Task: estimate the r2SCAN result for CoLiS2 in P-3m1, no. 164.
Answer: r2SCAN band gap without spin-orbit coupling 0.99 eV